Computed values

We ran rev-vdW-DF2 on CH₃NNH on Pt(111) (remark: this method missed its lab check) and found that its adsorption energy E_ads (negative = bound) is -1.68 eV and its energy of formation from CH₄(g), NH₃(g) and H₂(g) is 2.09 eV.
When NH₃* → NH₂* + H* on Mo(110) precovered with 1.7 (CH₃)₃CN/nm² (lateral cell area: 1.75 nm²) is calculated with rev-vdW-DF2 (remark: this method missed its lab check on clean surfaces' barriers; the clean surface's cell may differ in width), the difference in gas-referenced transition-state energy between the covered and clean surfaces (covered − clean) is 0.01 eV.
When interstitial Pt in α-quartz SiO2 (space group P3221) (charge -1, spin 1/2, about C1 symmetry, nucleus: O with 2 Si at 1.60 to 1.86 Å and 1 Pt at 2.35 Å, 2.35 Å from the atom with the most spin) is calculated with HSE06 (remark: this charge is never the stable one), the oxygen-17 hyperfine interaction tensor eigenvalue closest to zero is -74.4 MHz, the principal component of A(¹⁷O) with the second-largest magnitude is -75.1 MHz, the ¹⁷O A-tensor eigenvalue of largest magnitude is -169 MHz and the core correction A1c to the ¹⁷O Fermi-contact hyperfine coupling is 25.3 MHz.
When a Ga atom (bonded to 5 O; to 6 O without the defect; 3.57 Å from the defect) at interstitial H (charge -1; as H on metal; nearest metals Ga at 1.6 Å, Ga at 1.9 Å, Ga at 2.8 Å, Ga at 2.9 Å and Ga at 2.9 Å) in amorphous Ga₂O₃ is calculated with HSE06 on r2SCAN geometries (remark: such values missed their lab check; a learned potential made the glass; usually not the lowest form at this charge), the ⁷¹Ga C_Q is -20.8 MHz.
When a Ga atom (neighbours O at 1.80, 1.83, 1.85 and 1.86 Å; nearest metal In at 2.98 Å; 4.4 Å from the defect) at an O vacancy (charge +1; the missing O was bonded to 2 Ga and 1 Zn; nearest metals Ga at 1.8 Å, Zn at 2.1 Å, Ga at 2.7 Å, Zn at 3.1 Å and Zn at 3.6 Å) in underdense amorphous InGaZnO₄ of density 5.24 g/cm³ is calculated with HSE06 on r2SCAN geometries (remark: not checked against measurements; a learned potential made the glass; this method's Ga and In couplings were 30 to 70% too small in two measured radicals; the isotropic part lacks core polarization; this form is never the stable one in HSE06), the Fermi contact term of the ⁶⁹Ga nucleus is 56.6 MHz, the principal value of A(⁶⁹Ga) with the smallest magnitude is 54.0 MHz, the principal ⁶⁹Ga HFCC (middle in magnitude) is 54.3 MHz and the ⁶⁹Ga hyperfine coupling Azz (largest-magnitude principal value) is 61.5 MHz.
When wurtzite AlN with Zn on 8.33% of the cation sites and Si on 8.33% of the cation sites ((0001) film at +1% biaxial strain, one quasi-random Al40Zn4Si4N48 cell, uniform polarization reversal through the layered hexagonal structure) is calculated with PBEsol (remark: the same calculation in r2SCAN+rVV10 missed its lab check; real films switch at far lower fields), the intrinsic coercive field from the maximum slope of the switching path, forward is 31.7 MV/cm and the Ec (intrinsic, max. path slope, backward) is 32.3 MV/cm.
When the initial uptake of (cyclopentadienyl)tris(dimethylamido)hafnium after the inhibitor diethyl sulfide (100 Pa; a full layer wherever it stays) on bare Ru(0001) as against amorphous HfO₂ with 6.7 × 10¹⁴ OH/cm² (precursor partial pressure 10 Pa) is calculated with transition-state theory on rev-vdW-DF2//r2SCAN+rVV10 (no better than guessing on published processes) (remark: this method missed its lab check on sticking probabilities; first steps on ideal surfaces, not a film's selectivity; one patch of a glass that a learned potential made; this approach missed its lab check on selectivity; uptake on Ru(0001) is rough), the log10 of the relative uptake rate on Ru(0001) versus HfO₂ at 150 °C is -16.0, the log10 of the relative uptake rate on Ru(0001) versus HfO₂ at 250 °C is -15.0 and the log10 of the relative uptake rate on Ru(0001) versus HfO₂ at 350 °C is -14.0.
When CH₃CH(CH)CH₃(ads) → CH₃CH(C)CH₃(ads) + H(ads) on NiAl(110) with mixed Al/Ni termination is calculated with harmonic transition-state theory on optB88-vdW//rev-vdW-DF2 (remark: the same calculation in rev-vdW-DF2 missed its lab check on barriers), the log10 of the forward rate coefficient in s⁻¹ at 200 °C is 10.1, the log10 of the forward rate coefficient in s⁻¹ at 300 °C is 10.7, the log10 of the forward rate coefficient in s⁻¹ at 400 °C is 11.1 and the log10 of the backward rate constant in site⁻¹ s⁻¹ at 300 °C and unit coverages is 7.4.
We ran rev-vdW-DF2 on outward diffusion of F at the Al(111) surface (2.0 F atoms/nm², from its most stable site up to 2.15 Å deep to that on the surface) (remark: not checked against measurements) and found that its overall energy barrier without zero-point correction is 0.31 eV, its change in the energy barrier on including zero-point energy is -0.01 eV and its attempt frequency ν0 (T = 300 °C) is 3.5e+12 s⁻¹.
We ran LAK + Boltzmann transport with a constant mean free path on Cs (space group Im-3m) (r2SCAN structure) (remark: the same calculation in r2SCAN missed its lab check) and found that its nH(295 K) from the magnitude of the mean Hall coefficient is 0.817 ×10²² cm⁻³ and its 295 K Hall mobility per nm of MFP is 2.43 cm2/V·s.
We ran r2SCAN on a freestanding 1.16 nm (100) film of Ir (iridium) (space group Fm3̄m) (6 layers of atoms, upper face decorated with ordered chlorine adatoms (6.7 nm⁻²), J ∥ [001], T = 300 K) (remark: not checked against measurements) and found that its ballistic conductance per unit width is 18.8 G₀/nm, its ballistic electrical conductance divided by cross-section area is 1.26 ×10¹⁵ S/m², its specific ballistic conductance (G/A) divided by its bulk value is 0.623, its (σ/τ)/(σ/τ)_bulk at equal constant τ is 0.401 and its G_bal/G_bal,clean along the same crystal direction is 0.727.
When dissociative ionization of gaseous Nb(OH)₃ to Nb(OH)₂⁺ + OH + 2e⁻ by electron impact is calculated with PBE0-D3(BJ)//ωB97X-D3(BJ) (remark: not checked against measurements; a ground state's spin is unsure), the 0 K thermochemical threshold energy is 11.31 eV.
We ran HSE06 on an O monovacancy adjacent to F incorporated on the O sublattice in corundum (aluminum oxide) (charge 0, spin 1/2, about C1 symmetry, nucleus: Al with 3 O at 1.87 to 2.05 Å, with the most spin) (remark: the isotropic part lacks core polarization) and found that its ²⁷Al Fermi contact coupling A_iso is 95.3 MHz and its b(²⁷Al) = (A∥ − A_iso)/2 is 33.2 MHz.
When a free-standing (111) film of 5 cation layers cut from polar orthorhombic (Pca21) ZrO2 (polar axis c, with 4 H2O taken up on each face per 46 Å² cell) is calculated with PBEsol on r2SCAN+rVV10 geometries (remark: not checked against measurements; includes the effect of the field from its faces' net charge), the surface excess energy per unit area relative to the parent crystal and gaseous H₂O at 0 K, averaged over both sides is -0.279 J m-2 and the E_rel w.r.t. monoclinic P21/c bulk and H₂O(g) at 0 K is -27.5 meV per cation.
When the dipolar dissociation (DD) channel e⁻ + SiH(OH) → [OH]⁻ + [SiH]⁺ + e⁻ (gas phase) is calculated with PBE0-D3(BJ)//ωB97X-D3(BJ) (remark: not checked against measurements), the 0 K thermochemical threshold energy is 11.45 eV.
When gaseous OsBr2 (name: osmium dibromide) is calculated with ωB97X-D3(BJ), the Hirshfeld partial charge on osmium is 0.30 e, the Hirshfeld charge on each Br atom is -0.15 e, the Hirshfeld spin population on the Os atom is 3.46 and the Hirshfeld atomic spin population of each Br is 0.27.
We ran DD-r2SCAN on a vacancy of O in ZrSiO4 (space group I41/amd) (in its lowest form at each charge) (remark: not checked against measurements) and found that its lowest eigenvalue of the elastic dipole tensor in charge state 0 (positive for lattice expansion) is -8.3 eV, its second-largest principal component of the elastic dipole tensor for charge state 0 (positive if the defect expands the lattice) is -3.5 eV and its largest principal value of the elastic dipole tensor in charge state 0 (positive for lattice expansion) is -3.1 eV.
We ran ωB97M-V//ωB97X-D3(BJ) on the gas-phase dissociation ZrEtCl2⁻ (rearranged) → ZrCl2 + C2H5⁻ (remark: not checked against measurements; a ground state's spin is unsure) and found that its dissociation energy (T = 0 K) is 4.25 eV.
We ran B2GP-PLYP-D3(BJ)//ωB97X-D3(BJ) on the gas-phase dissociative electron attachment e⁻ + Te(iPr)F → TeF + iPr⁻ (remark: not checked against measurements) and found that its 0 K thermochemical threshold energy is 2.49 eV.
We ran ωB97X-D3(BJ) on the gas-phase silylation AlH(CH3)2 + SiH2Cl2 → AlH(SiHCl2)(CH3) + CH4 and found that its ΔS_rxn at 298 K and 1 bar is -5.9 J/(mol K) and its zero-point vibrational energy contribution to the heat of reaction is 5.0 kJ mol⁻¹.
When the reaction C2H4* → 2 CH2* on Sc/Si-terminated ScSi(010) (axes c < a < b) is calculated with harmonic transition-state theory on RPBE//rev-vdW-DF2 (remark: the program warned about an electronic state), the log10 of the forward rate coefficient in s⁻¹ at 200 °C is -8.0, the log10 of the forward rate coefficient in s⁻¹ at 300 °C is -4.3, the log10 of the forward rate coefficient in s⁻¹ at 400 °C is -1.7, the log10 of the backward rate constant in site⁻¹ s⁻¹ at 300 °C and unit coverages is 3.1 and the log10 of the probability of reaction per surface impingement from the gas at 300 °C is -17.4.
We ran r2SCAN on an O atom (bonded to 1 In and 2 Ga; 2.53 Å from the defect) at interstitial H (charge +1; as a hydroxyl; nearest metals Zn at 2.4 Å, Ga at 2.4 Å, In at 2.7 Å, Zn at 3.1 Å and In at 3.1 Å) in amorphous In-Ga-Zn-O (In:Ga:Zn = 1:3:2) (remark: such values missed their lab check; a learned potential made the glass) and found that its ¹⁷O quadrupole coupling C_Q (eQV_zz/h) is 4.53 MHz and its electric-field-gradient (EFG) asymmetry η is 0.23.
When the reaction [C4H7O]* + Mo(NtBu)2(NMe2)2 → NMe2* + [C4H7O]Mo(NtBu)2(NMe2)* (Mo(NtBu)2(NMe2)2 = bis(tert-butylimido)bis(dimethylamido)molybdenum) at a full inhibitor layer of butanal (bound by butanal → C4H7O* + ½ H2; 5.6 per nm²), less one molecule per cell, on clean (100) surface of TiN (slab cell with a surface area of 1.78 nm²) is calculated with optB88-vdW//r2SCAN+rVV10 (remark: not checked against measurements; a product has no bond to the surface, and might desorb; other bonds change too), the energy change of reaction from isolated reactants to adsorbed products is -0.44 eV.
We ran scalar-relativistic r2SCAN on the isolated neutral P–Sc diatomic system (most stable electronic state found within the spin-unrestricted approach) (remark: spin-contaminated, so the true ground state's may differ) and found that its number of excess majority-spin electrons at a distance of 1.6 Å is 0.00.